Computed values

Task: estimate the DD-r2SCAN result for interstitial B in low quartz (silicon(IV) oxide) (net spin 0 μB at charge +1 and 1 μB at charge 0, in a metastable form at charge 0) (remark: one charge is never the lowest (negative U); such values missed their lab check).
Answer: vertical optical ionization energy, electron to the conduction band, initial charge state 0 4.01 eV and vertical emission energy for radiative capture of a hole by the defect in charge state 0 6.57 eV

Task: estimate the HSE06 result for Ta on Si's site in 4H-SiC (space group P63mc) (4H polytype, charge -1, spin 1, on the quasi-cubic site of Si, about C3v symmetry, nucleus: Si with 4 C at 1.88 to 1.90 Å, 4.54 Å from the atom with the most spin, mean of 3 alike) (remark: the isotropic part lacks core polarization).
Answer: smallest-magnitude principal value of the ²⁹Si hyperfine tensor -3.31 MHz, ²⁹Si principal hyperfine coupling constant (intermediate in magnitude) -3.36 MHz and ²⁹Si HF tensor principal value A_ii (largest in magnitude) -3.64 MHz

Q: What does PBEsol ΔSCF on r2SCAN+rVV10 geometries give for a C atom (in a molecule with no bond to the surface; bonded to H, 2 C and Ru; one of 5 alike) of intact adsorbed (2,4-dimethylpentadienyl)(ethylcyclopentadienyl)ruthenium on hydroxylated α-Al₂O₃(0001) surface with 15.3 bridging OH groups per nm² (coverage 0.73 per nm²) (remark: not checked against measurements)?
A: The core-level C 1s binding-energy shift (relative to C bonded to H, 2 C and Ru in gaseous Ru(EtCp)(dmpd), a mean over 5 such atoms) is -0.89 eV.

Task: estimate the r2SCAN-D4/SMD//B3LYP-D4 result for Si-C bond scission in Si(OH)₂F-CH₃ (low-k SiCOH cluster model) by aqueous OH⁻ in the presence of N(CH₃)₄⁺ (3 further explicit waters, etchant at 1 mol/L, its parts already together, associative path) (remark: this method missed its lab check).
Answer: complexation free energy at 25 °C (reactant complex minus separated reactants) -26.7 kJ/mol, Gibbs free energy change at 25 °C from the separated reactants to transition state 1 (Si-O bond-forming step) 27.9 kJ/mol, Gibbs energy of the addition intermediate at 25 °C measured from the isolated reactants 4.1 kJ/mol, ΔG‡(TS2) with respect to the separated reactants for Si–C scission with H transfer at 25 °C 101.0 kJ/mol and relative free energy of the product complex (PC) at 25 °C, with the sum of the isolated reactants set to zero -114.7 kJ/mol

Q: What does HSE06 give for Sc on Hf's site in a stack of monoclinic HfO2(010) between Mo(110) electrodes with 5.6 more O per nm² (3.2 Å from the electrode's outer plane at interface 1, in the monoclinic HfO2, at a site bonded to 7 O, 9.4×10¹³ per cm²) (remark: one site in one model; another form of the defect shifts it differently; only its sign was checked against measurements)?
A: The electron barrier shift (positive for an increase in effective work function) is 0.23 eV.

Q: What does LC-ωPBE-D3(BJ)/SMD//B3LYP-D4 with no outer waters give for the aqueous equilibrium [Ge(OH)6]²⁻ + C2H5NO2 ⇌ [Ge(C2H3NO2)(OH)4]²⁻ + 2 H2O (ligand, in any protonation state: acetohydroxamate) (remark: not checked against measurements, and ωB97M-V/SMD's mean absolute error on binding constants is 9.3 log units)?
A: The decadic logarithm of K_eq at 25 °C is 8.8.

Task: estimate the result of a mean-field microkinetic model on r2SCAN+rVV10//rev-vdW-DF2 (worse than guessing on published processes) for thermal ALD growth of Rh on the Rh(211) surface with (η5-C5H5)Rh(η4-C4H6), O₂ and H₂ pulsed in that order (doses: 10 Pa for 2 s then 100 Pa for 10 s then 100 Pa for 10 s, with 5 s purges) (remark: this model missed its lab check; every site acts as a step edge in the model; the precursor already loosens a ligand as it lands; the model has no sink for the precursor's carbon, so any that stays limits growth; no sign that the precursor is stable; saturation is unsure, as dense layers rebuild the surface; the slab's lower magnetic state isn't used).
Answer: upper temperature limit of the ALD window (scanned from 50 to 400 °C) 400 °C

Q: What does r2SCAN+rVV10 on rescaled rev-vdW-DF2 geometries give for subsurface interstitial Si under the Al-terminated γ-TiAl(110) surface (indices of the four-atom cell, 1.5 Si atoms/nm², most stable site up to 2.15 Å deep) (remark: the same calculation in rev-vdW-DF2 missed its lab check on pure metals; the slab may have a lower magnetic state; a whole plane shifted sideways, so it may depend on the slab's size; metastable, as a structure with a displaced host atom lies over 1 eV lower; reference state: metastable, as a structure with a displaced host atom lies lower)?
A: The ΔE vs. Si(ads) is 2.11 eV.